HSE06@PBE run on Bi1 Li2 Nb1 O6 [R3, no. 146], at the lattice parameters of Li₂TaNbO₆ finished: calculated smallest valence-to-conduction band gap at the same k-point = 3.078 eV